{"formula": "the gas-phase abstraction Ru(dmbd)(CO)3 + O → Ru(CH3C(CH2)C(CH2)CH2)(CO)3 + OH", "case": "dmbd: 2,3-dimethylbutadiene", "xc": "ωB97M-V//ωB97X-D3(BJ)", "remark": "this method missed its lab check on transition metals' reaction enthalpies", "reaction enthalpy at 298 K [kJ/mol]": -39.2, "Gibbs energy of reaction at 100 °C and 1 bar [kJ/mol]": -50.3, "Gibbs energy of reaction at 200 °C and 1 bar [kJ/mol]": -53.6, "Gibbs energy of reaction at 300 °C and 1 bar [kJ/mol]": -57.0, "Gibbs energy of reaction at 400 °C and 1 bar [kJ/mol]": -60.5}
{"formula": "H–Si(100)(2×1) with one Si–H bond per dimer atom", "case": "gain peak (mostly the C-H stretch of CH3 bonded to N) in the infrared difference spectrum (after less before, reacting groups only, field normal to the surface, 20 cm-1 line width) of the step Si-H* + Hf(NEtMe)4 → Si-NEtMe* + HfH(NEtMe)3, simulation cell of 1.2 nm²", "xc": "r²SCAN+rVV10", "remark": "not checked against measurements; the product may have lower forms", "infrared intensity gained (per cell, as that of one line of the same height) [km/mol]": 16}
{"formula": "amorphous In-Ga-Zn-O (In:Ga:Zn = 2:1:3)", "case": "Ga atom (neighbours O at 1.82, 1.85, 1.85 and 1.90 Å; nearest metal Zn at 2.89 Å; 4.85 Å from the defect) at an O vacancy with one H 3.0 Å away (charge 0; as H on metal; the missing O was bonded to 2 In and 2 Zn; the metals nearest to the vacant site are In at 1.8 Å, Zn at 2.1 Å, Zn at 2.1 Å, Zn at 2.5 Å and Zn at 3.4 Å)", "xc": "LAK on r²SCAN geometries", "remark": "a learned potential made the glass; the structure isn't a minimum in HSE06; this form is never the stable one in HSE06", "net s spin on the atom (in its PAW sphere) [electrons]": 0.002, "net p spin on the atom (in its PAW sphere) [electrons]": 0.002, "net d spin on the atom (in its PAW sphere) [electrons]": 0.001}
{"formula": "amorphous In-Ga-Zn-O (In:Ga:Zn = 1:4:1)", "case": "O atom (bonded to 3 Ga; 3.31 Å from the defect) at an O vacancy holding one H (charge -1; as H on metal; the missing O was bonded to 2 Ga and 1 Zn; nearest metals Ga at 1.3 Å, Ga at 1.7 Å, Zn at 2.1 Å, Ga at 3.0 Å and Ga at 3.5 Å)", "xc": "HSE06 on r²SCAN geometries", "remark": "such values missed their lab check; a learned potential made the glass; metals trap two of the electrons, and in HSE06 such forms are almost never as stable as charge +1", "quadrupole coupling C_Q of ¹⁷O [MHz]": 6.07}
{"formula": "Cl-covered Ge(111)", "case": "reaction BH3(g) + Cl* → BH2* + HCl(g) (exchange with a surface group; the two bonds swap partners) at a surface Ge atom, surface supercell of 1.25 nm²", "xc": "transition-state theory on HSE06-D3(BJ)//r²SCAN+rVV10 with a CCSD(T) cluster correction", "remark": "not checked against measurements", "log10 of the rate of crossing the barrier in s⁻¹ (from the gas at 1 Torr, per free site, 300 °C)": -17.0, "log10 of the rate of crossing the barrier in s⁻¹ (from the gas at 1 Torr, per free site, 400 °C)": -14.2, "log10 of the rate of crossing the barrier in s⁻¹ (from the gas at 1 Torr, per free site, 500 °C)": -12.0}
{"formula": "α-cristobalite SiO2(101) with 4.9 Q³ silanols/nm²", "case": "C atom (in C6H17HfN2S; bonded to 2 H, N and C; one of 2 alike) of the adsorbed product of the step O-Hf(NEtMe)3* + H2S → O-Hf(NEtMe)2(SH)* + HNEtMe (earlier: Hf(NEtMe)4 binds at O-H and loses NEtMe as HNEtMe), coverage 0.61 × 10¹⁴ cm⁻²", "xc": "r²SCAN+rVV10", "remark": "the product may have lower forms", "bond length C-H [Å]": 1.10, "bond length C-N [Å]": 1.46, "bond length C-C [Å]": 1.53, "height above the adsorbate-free surface's top heavy atom [Å]": 2.1}
{"formula": "theta-Al2O3", "case": "F replacing O paired with a vacancy on the O sublattice, charge 0, spin 1/2, on the O site with 3 Al at a mean 1.83 Å and the O site with 3 Al at a mean 1.79 Å, about C1 symmetry, nucleus: F with 3 Al at 1.92 to 2.14 Å, part of the defect, 2.14 Å from the atom with the most spin", "xc": "r²SCAN on HSE06 geometries", "remark": "in a test radical the isotropic part was over 25% off the all-electron value", "isotropic ¹⁹F hyperfine coupling a [MHz]": 328, "axial ¹⁹F hyperfine coupling b (A∥ = a + 2b) [MHz]": 23.8}
{"formula": "amorphous Si2N2O with 1.7 NH2, 3.4 OH and 3.4 NH per nm²", "case": "etch step (*N)(*O)2Si(NH2) + HCl(g) → (*N)(*O)2SiCl + NH3(g) (HCl replacing NH2), at the Si that starts bonded to O at 1.63, O at 1.64, N at 1.71 and N at 1.72 Å, whose 1.71 Å bond breaks, 1.18 nm² cell", "xc": "rev-vdW-DF2//r²SCAN+rVV10", "remark": "not checked against measurements; its edge-sharing tetrahedra may be unusually reactive; one patch of a glass that a learned potential made; one site of one small amorphous model; the surface is metastable, as it has a lower form", "reaction energy (from the separated reactants to the separated products) [eV]": -0.40, "reaction energy (from the separated reactants to the adsorbed products, before desorption) [eV]": -0.93, "desorption energy of the gaseous product [eV]": 0.53}